First-principles data

coherently strained Si0.5Ge0.5 on (001) silicon, Ge vacancy (charge -1; spin moment 1 μB; 2.1 Å into the Si0.5Ge0.5 from the interface; nearest its centre are Si at 1.9 Å, Si at 1.9 Å and Ge at 2.1 Å) in a stack; PBEsol on HSE06 geometries (remark: atoms' shifts narrowly missed their lab check; one small model of the interface); defect-induced initial-state Ge 2p CLS of a single atom at 3.7 Å from the centre of the defect -0.23 eV; defect-induced initial-state Ge 2p binding-energy shift averaged over 3 atoms 3.8 Å from the defect center -0.23 eV; defect-induced initial-state Si 2p CLS of a single atom at 3.8 Å from the centre of the defect -0.22 eV; defect-induced initial-state Si 2p binding-energy shift averaged over 4 atoms 3.9 Å from the defect center -0.34 eV; defect-induced initial-state Si 2p CLS of a single atom at 4.4 Å from the centre of the defect -0.19 eV